{"formula": "YMgPt2Zn2", "sg": "P-3m1", "xc": "r²SCAN", "electric field gradient (EFG) V_zz at platinum nuclei [×10²¹ V/m²]": 21.0, "asymmetry parameter of the electric field gradient at Pt": 0.00}
{"formula": "SrPtGa3", "sg": "Cmcm", "xc": "r²SCAN", "electric field gradient (EFG) V_zz at platinum nuclei [×10²¹ V/m²]": 12.3, "asymmetry parameter of the electric field gradient at Pt": 0.24}
{"formula": "WPdPt", "sg": "Imm2", "xc": "r²SCAN", "electric field gradient (EFG) V_zz at tungsten nuclei [×10²¹ V/m²]": -5.84, "asymmetry parameter of the electric field gradient at W": 0.84}
{"formula": "PtIn5", "sg": "I4/mcm", "xc": "r²SCAN", "electric field gradient (EFG) V_zz at platinum nuclei [×10²¹ V/m²]": 2.97, "asymmetry parameter of the electric field gradient at Pt": 0.00}
{"formula": "Mg2Pd4Pt2B", "sg": "I4/mmm", "xc": "r²SCAN", "electric field gradient (EFG) V_zz at palladium nuclei [×10²¹ V/m²]": -2.52}
{"formula": "ScPtZn4", "sg": "Pmma", "xc": "r²SCAN", "electric field gradient (EFG) V_zz at platinum nuclei [×10²¹ V/m²]": -11.9, "asymmetry parameter of the electric field gradient at Pt": 0.71}
{"formula": "AgAuZn5", "sg": "P4/mmm", "xc": "r²SCAN", "electric field gradient (EFG) V_zz at gold nuclei [×10²¹ V/m²]": -12.6, "asymmetry parameter of the electric field gradient at Au": 0.00, "Au quadrupolar coupling magnitude [MHz]": 166, "highest NQR transition frequency for Au [MHz]": 83.0}
{"formula": "FePd2Au", "sg": "P4/mmm", "xc": "r²SCAN", "electric field gradient (EFG) V_zz at gold nuclei [×10²¹ V/m²]": -9.35, "asymmetry parameter of the electric field gradient at Au": 0.17, "Au quadrupolar coupling magnitude [MHz]": 124, "highest NQR transition frequency for Au [MHz]": 62.2}
{"formula": "Ba2Sr2PdAu2", "sg": "C2/m", "xc": "r²SCAN", "electric field gradient (EFG) V_zz at gold nuclei [×10²¹ V/m²]": -8.66, "asymmetry parameter of the electric field gradient at Au": 0.05, "Au quadrupolar coupling magnitude [MHz]": 115, "highest NQR transition frequency for Au [MHz]": 57.3}
{"formula": "LaRuIrB2", "sg": "I-4m2", "xc": "r²SCAN", "electric field gradient (EFG) V_zz at iridium nuclei [×10²¹ V/m²]": 42.0, "asymmetry parameter of the electric field gradient at Ir": 0.00, "Ir quadrupolar coupling magnitude [MHz]": 829, "highest NQR transition frequency for Ir [MHz]": 415}
{"formula": "Ba3AuO", "sg": "C2/m", "xc": "r2SCAN+rVV10", "electric field gradient (EFG) V_zz at gold nuclei [×10²¹ V/m²]": 28.5, "asymmetry parameter of the electric field gradient at Au": 0.13, "Au quadrupolar coupling magnitude [MHz]": 377, "highest NQR transition frequency for Au [MHz]": 189}
{"formula": "MoOs3", "sg": "P63/mmc", "xc": "r²SCAN", "electric field gradient (EFG) V_zz at osmium nuclei [×10²¹ V/m²]": -7.06, "asymmetry parameter of the electric field gradient at Os": 0.21}
{"formula": "Ba2Se", "sg": "P-3m1", "xc": "r2SCAN+rVV10", "electric field gradient (EFG) V_zz at barium nuclei [×10²¹ V/m²]": -4.50, "asymmetry parameter of the electric field gradient at Ba": 0.00, "Ba quadrupolar coupling magnitude [MHz]": 25.7, "highest NQR transition frequency for Ba [MHz]": 12.8, "electric field gradient (EFG) V_zz at selenium nuclei [×10²¹ V/m²]": 0.73, "asymmetry parameter of the electric field gradient at Se": 0.00}
{"formula": "HfIrAl5", "sg": "P4/mmm", "xc": "r²SCAN", "electric field gradient (EFG) V_zz at iridium nuclei [×10²¹ V/m²]": 9.00, "asymmetry parameter of the electric field gradient at Ir": 0.00}
{"formula": "Ba4Pd2Pt", "sg": "I-42d", "xc": "r²SCAN", "electric field gradient (EFG) V_zz at platinum nuclei [×10²¹ V/m²]": -11.3, "asymmetry parameter of the electric field gradient at Pt": 0.00}
{"formula": "Ba4ZnIn", "sg": "P4/mmm", "xc": "r2SCAN+rVV10", "electric field gradient (EFG) V_zz at zinc nuclei [×10²¹ V/m²]": 0.72, "Zn quadrupolar coupling magnitude [MHz]": 2.13, "highest NQR transition frequency for Zn [MHz]": 0.640}
{"formula": "Pd3PtZn6", "sg": "P21/m", "xc": "r²SCAN", "electric field gradient (EFG) V_zz at platinum nuclei [×10²¹ V/m²]": 1.18, "asymmetry parameter of the electric field gradient at Pt": 0.03}
{"formula": "Ba2FeOsO6", "sg": "R-3m", "xc": "r2SCAN+U", "electric field gradient (EFG) V_zz at iron nuclei [×10²¹ V/m²]": -0.162}
{"formula": "Mn2N (dimanganese nitride)", "sg": "Cmcm", "xc": "r²SCAN", "electric field gradient (EFG) V_zz at manganese nuclei [×10²¹ V/m²]": -2.65, "asymmetry parameter of the electric field gradient at Mn": 0.32, "Mn quadrupolar coupling magnitude [MHz]": 21.2, "highest NQR transition frequency for Mn [MHz]": 6.23, "electric field gradient (EFG) V_zz at nitrogen nuclei [×10²¹ V/m²]": -1.92, "asymmetry parameter of the electric field gradient at N": 0.92}
{"formula": "Ba8AgIn2", "sg": "C2/m", "xc": "r²SCAN", "electric field gradient (EFG) V_zz at silver nuclei [×10²¹ V/m²]": -3.70, "asymmetry parameter of the electric field gradient at Ag": 0.64, "electric field gradient (EFG) V_zz at indium nuclei [×10²¹ V/m²]": -6.95, "asymmetry parameter of the electric field gradient at In": 0.80, "In quadrupolar coupling magnitude [MHz]": 130, "highest NQR transition frequency for In [MHz]": 20.5}
{"formula": "IrPdPt2", "sg": "P4/mmm", "xc": "r²SCAN", "electric field gradient (EFG) V_zz at iridium nuclei [×10²¹ V/m²]": 0.95, "asymmetry parameter of the electric field gradient at Ir": 0.00, "Ir quadrupolar coupling magnitude [MHz]": 18.7, "highest NQR transition frequency for Ir [MHz]": 9.35}
{"formula": "Sc4Ir2PtZn", "sg": "R-3m", "xc": "r²SCAN", "electric field gradient (EFG) V_zz at iridium nuclei [×10²¹ V/m²]": -0.25, "asymmetry parameter of the electric field gradient at Ir": 0.00, "Ir quadrupolar coupling magnitude [MHz]": 4.85, "highest NQR transition frequency for Ir [MHz]": 2.43, "electric field gradient (EFG) V_zz at platinum nuclei [×10²¹ V/m²]": -0.18, "asymmetry parameter of the electric field gradient at Pt": 0.00}
{"formula": "C10H16Cl3N5Os", "sg": "C2/c", "xc": "r2SCAN+rVV10", "electric field gradient (EFG) V_zz at osmium nuclei [×10²¹ V/m²]": 29.1, "asymmetry parameter of the electric field gradient at Os": 0.93, "Os quadrupolar coupling magnitude [MHz]": 605, "highest NQR transition frequency for Os [MHz]": 343}
{"formula": "Sc4AuPSe2", "sg": "P2/m", "xc": "r²SCAN", "electric field gradient (EFG) V_zz at gold nuclei [×10²¹ V/m²]": -14.5, "asymmetry parameter of the electric field gradient at Au": 0.96, "Au quadrupolar coupling magnitude [MHz]": 192, "highest NQR transition frequency for Au [MHz]": 110}